Calculations on Ag5Ca (F-43m) with DFT (r2SCAN) yield a states at the Fermi level of 0.38 per eV per atom.

Calculations on double perovskite OsNiBa2O6 with r2SCAN+U yield a states at the Fermi level of 0.60 per eV per atom.

Calculations on Bi3Pd2Sr3 (Cmcm) with r2SCAN+rVV10 yield a states at the Fermi level of 0.32 per eV per atom.

With DFT (r2SCAN), we obtain for Rh2Cr (P63/mmc) a states at the Fermi level of 0.73 per eV per atom.

Calculations on Mn2Tl2SbSe6 (C2/m) with r2SCAN+rVV10 yield a states at the Fermi level of 0.37 per eV per atom.

Calculations on Co6Ni5Ir (Cmmm) with DFT (r2SCAN) yield a states at the Fermi level of 0.78 per eV per atom.

With DFT (r2SCAN), we obtain for Ru2Sr2P2N (C2/m) a states at the Fermi level of 0.43 per eV per atom.

With DFT (r2SCAN), we obtain for InRu5Sc4 (P4/mmm) a states at the Fermi level of 0.82 per eV per atom.

With DFT (r2SCAN), we obtain for Mg4PtSi2 (R-3m) a states at the Fermi level of 0.38 per eV per atom.

With DFT (r2SCAN), we obtain for ZnIrLa4 (F-43m) a states at the Fermi level of 0.70 per eV per atom.

Calculations on BiSn5La8 (I-4) with DFT (r2SCAN) yield a states at the Fermi level of 0.87 per eV per atom.

Calculations on Ag5Sb (P-62m) with DFT (r2SCAN) yield a states at the Fermi level of 0.32 per eV per atom.

With DFT (r2SCAN), we obtain for Ga3RhTi4 (P4/mmm) a states at the Fermi level of 0.82 per eV per atom.

With r2SCAN+U, we obtain for K4AgNp3O12 (Im-3m) a states at the Fermi level of 0.17 per eV per atom.

With DFT (r2SCAN), we obtain for Sn3Pt2La3 (Cmcm) a states at the Fermi level of 0.33 per eV per atom.

Calculations on Y3Si2 (P4/mbm) with DFT (r2SCAN) yield a states at the Fermi level of 0.50 per eV per atom.

Calculations on In3Ir2MgCa2 (Cm) with DFT (r2SCAN) yield a states at the Fermi level of 0.46 per eV per atom.

Calculations on GaZn2RhBa (P4/mmm) with DFT (r2SCAN) yield a states at the Fermi level of 0.47 per eV per atom.

Calculations on FeNi12Sn3 (P4/mmm) with DFT (r2SCAN) yield a states at the Fermi level of 0.45 per eV per atom.

With DFT (r2SCAN), we obtain for In4Rh5Ta (P4/mmm) a states at the Fermi level of 0.50 per eV per atom.

Calculations on CuRh2Y2 (C2/c) with DFT (r2SCAN) yield a states at the Fermi level of 0.45 per eV per atom.

Calculations on La8CO4N3 (R-3m) with DFT (r2SCAN) yield a states at the Fermi level of 0.28 per eV per atom.

With r2SCAN+U, we obtain for Pu7AsCl12 (R-3) a states at the Fermi level of 0.37 per eV per atom.

Calculations on CaNi6Sn6 (Immm) with DFT (r2SCAN) yield a states at the Fermi level of 0.59 per eV per atom.